formula	space group	system	theory	remark	result
FSG (SiOF) with 7 at.% F (modeled as Si₃₆F₈O₆₈)	-	one H2 molecule, at one cell's lowest site, centred 3.13 Å from the nearest atom of the undisturbed glass, closest contact H to O 2.92 Å	r2SCAN on r2SCAN+rVV10 geometries	not checked against measurements; the glass is a bond-switching model	E_sol (vs. free gas, < 0 if bound) -0.04 eV
amorphous SiO2 of low density	-	one HCl molecule, at one cell's lowest site, centred 3.28 Å from the nearest atom of the undisturbed glass, closest contact H to O 2.03 Å	r2SCAN+rVV10	not checked against measurements; the glass is a bond-switching model	E_sol (vs. free gas, < 0 if bound) -0.41 eV; ZPE term in the dissolution energy 0.05 eV
Sb interstitial in hydrogenated amorphous silicon nitride (a-SiN:H, 20 at.% H)	-	charge 0, mean over cells' lowest sites	r2SCAN meta-GGA	not checked against measurements; the glass is a bond-switching model	solution energy relative to bulk Sb 1.82 eV; incorporation energy relative to an isolated Sb atom -0.72 eV
single Mo atom inserted into the a-Si:H network at 10 at.% H	-	charge 0, mean over cells' lowest sites	HSE06 on r2SCAN geometries	not checked against measurements; a learned potential made the glass; the glass settled further in some cells	incorporation energy relative to an isolated Mo atom -4.84 eV
NiAl	Pm-3m	C trapped at a vacancy of Ni, C next to 1 Ni and 4 Al, including the vacancy's formation, C taken from CH4 with release of H2, removed Ni referred to the pure element	r2SCAN meta-GGA	not checked against measurements	E_sol (no ZPE) 5.13 eV; solution energy E_sol including zero-point energy 4.57 eV
titanium tantalum nitride (TiTaN₂)	I4₁/amd, No. 141	Cu(Ta), an ordered alloy	PBEsol on r2SCAN geometries	not checked against measurements	heat of solution of copper (references: bulk Cu and bulk Ta) 2.98 eV
V2AlC	P63/mmc	Co on Al's site	RPBE on r2SCAN geometries	not checked against measurements	heat of solution of cobalt (references: bulk Co and bulk Al) 0.99 eV
an extra Co atom in amorphous Al2O3	-	charge +3, Fermi level at mid-gap, mean over cells' lowest sites	r2SCAN+rVV10 on r2SCAN geometries	not checked against measurements; a learned potential made the glass; an electronic state is unsure	solution energy relative to bulk Co 3.43 eV; incorporation energy relative to an isolated Co atom -1.46 eV